Crystal, Space group, Case, Functional, Remark, Result
rocksalt MgO with 2 Zr_Mg and 4 Li_Mg per 16 f.u., -, "lowest-energy config. found, stress = 0, SG C2/m, pseudocubic a ≤ b ≤ c", LDA, the same calculation in PBEsol on the r2SCAN+rVV10 structure missed its lab check, optical relative permittivity parallel to a 3.50; ε∞ along b 3.47; ε∞ (E ∥ c) 3.47
Ga-vacancy defect near the interface of a pseudomorphically strained Al0.25Ga0.75N epilayer on GaN(0001), -, "1.0 Å deep in Al0.25Ga0.75N, from interface 2 (N-polar (000-1) GaN against Al0.25Ga0.75N), 4-fold N coordinated", r2SCAN, one site in one model; one charge is only metastable; a broken-symmetry spin state; the same calculation in HSE06 missed its lab check, (+1/0) charge transition level above the VBM of GaN -0.01 eV
amorphous InZnO_x (In/Zn = 2/1), -, "O atom (neighbours In at 2.08 Å (which has 6 O), In at 2.08 Å (6 O), In at 2.15 Å (6 O); 3.44 Å from the defect) at an O vacancy holding one H (charge +1; as H on metal; the missing O was bonded to 3 In; nearest metals In at 2.0 Å, In at 2.3 Å, In at 3.4 Å, In at 3.6 Å and In at 3.8 Å)", r2SCAN, "not checked against measurements; a learned potential made the glass; without the cell's charged background, about 0.2 eV higher per unit of positive charge; with the core hole its sign may differ", "initial-state ΔBE(O 1s) vs. the O mean in the defect-free film -0.47 eV; ΔEB(O 1s, initial state) with respect to the same site in the defect-free cell -0.16 eV"
cubic Y2O3, -, "iron hopping between interstitial positions, path: the lowest for long-range travel, charge +3", r2SCAN, the supercell may bias an open shell's anisotropy; not checked against measurements, "diffusion barrier at -1.5% volume change under isotropic (hydrostatic) strain 1.342 eV; diffusion barrier at +1.5% volume change under isotropic (hydrostatic) strain 1.405 eV; lowest migration barrier over all orientations under -2% biaxial strain in the (001) plane 1.262 eV; lowest migration barrier over all orientations under +2% biaxial strain in the (001) plane 1.315 eV; migration energy at -1% strain under uniaxial stress along [110], most favorable orientation 1.319 eV; migration energy at +1% strain under uniaxial stress along [110], most favorable orientation 1.344 eV"
pristine Ta(110), -, "ordered monolayer of the phosphonic acid C6H7O3P (R-PO(OH)2 → RPO3* + H2, R = phenyl), packing density 3.72 molecules/nm², 2 per supercell", rev-vdW-DF2, this kind of calculation missed its lab check; such tilts were far too large, average tail tilt angle from the surface normal 17 deg
the reaction HCHO* → HCO* + H* on Rh(111) precovered with 1.9 (MeCp) per nm², -, 1.57 nm² cell, harmonic transition-state theory on rev-vdW-DF2, this method missed its lab check on clean surfaces' barriers; any barrier to entering the layer is left out, "common logarithm of the reaction probability per surface collision from the gas phase at 300 °C, layer blocking not included 0.0"
ligand-exchange pathway from Sn(CH3)3Cl + Al(CH3)3 to Sn(CH3)4 + Al(CH3)2Cl in the gas phase, -, -, ωB97X-D3(BJ), -, new Sn–C bond length in the first product 2.14 Å; Mayer bond order (MBO) of the newly formed Sn–C bond in the first product 1.02; Sn Hirshfeld charge (first product) 0.52 e; length of the newly formed Al–Cl bond in the second product 2.11 Å; Mayer's bond order for the new aluminum-chlorine bond in the second-listed product 1.14; Hirshfeld charge on Al in the second product 0.58 e
aqueous cleavage of the Si-N bond of Si(OPO(OH)2)(OH)2-NHSiH3 (a cluster model of nitride in phosphoric acid) by two HF, -, "microsolvated by 3 additional H2O, c(preassociated etchant) = 1 mol/L, associative path", r2SCAN-D4/SMD//B3LYP-D4, this method missed its lab check, "G_rel of the reactant complex (RC) at 25 °C, with the infinitely separated reactants set to zero -18.4 kJ/mol; Gibbs free energy of the first transition state (Si-F bond formation) relative to the separated reactants at 25 °C 16.9 kJ/mol; Gibbs energy change from the separated reactants to the first intermediate (adduct) at 25 °C -9.1 kJ/mol; Gibbs energy ΔG of transition state 2 (transfer of hydrogen) relative to the infinitely separated reactants at 25 °C -9.3 kJ/mol; ΔG(IM2) relative to isolated reactants (adduct, T = 25 °C) -53.9 kJ/mol; ΔG(TS3, Si–N cleavage) vs. separated reactants at 25 °C -34.9 kJ/mol"
amorphous GaZnO_x (Ga/Zn = 1/5), -, O atom (of those within 4 Å) whose 1s level changes most at an O vacancy (charge +2), LAK ΔSCF on r2SCAN geometries, "not checked against measurements; a learned potential made the glass; without the cell's charged background, about 0.2 eV higher per unit of positive charge; some sites include a lasting rearrangement of the glass", "mean shift in O 1s core-electron binding energy (ΔCEBE) across the 7 sites whose first coordination shell is 4 Zn, measured from the O average in the defect-free film 0.50 eV"
non-crystalline HfO2 layer over a non-crystalline InGaZn4O7 underlayer, -, "O atom (bonded to 2 Zn at 2.06 to 2.20 Å, 1 In at 2.14 Å and 1 Hf at 2.16 Å; 3.1 Å from the defect's centre; 1.0 Å into the amorphous InGaZn4O7 from the interface) at an O vacancy (charge +2; 0.6 Å into the amorphous InGaZn4O7 from the interface) in a stack", r2SCAN ΔSCF on HSE06 geometries, atoms' shifts narrowly missed their lab check; one small model of the interface; includes a wider rearrangement of the stack, ΔEB(O 1s) relative to the same atom in the defect-free system 0.58 eV
"amorphous InGaZnO4 with 2 F substituted for each O at 0.9 per nm², from the bare surface", -, "recoil ejection of F from the surface, kick along the outward normal to the F atom, which has 1 F-In and 1 F-Ga bonds to the surface and is outermost, 1.16 nm² cell at 0 K", RPBE on r2SCAN geometries, not checked against measurements; a learned potential made the glass, rigid dissociation energy for loss of neutral F (no atoms relaxed) 5.29 eV
hexagonal Os, P6_3/mmc, "vacancy-assisted gallium migration, substituting for Os, as a complex with a vacant Os site", r2SCAN, -, Bader charge of Ga in the lowest-energy configuration 0.61 e; magnetic moment of the gallium atom in the minimum-energy configuration 0 μB; relaxation volume in the lowest-energy state -3.5 Å^3; minimum Ga-Os distance in the ground state 2.65 Å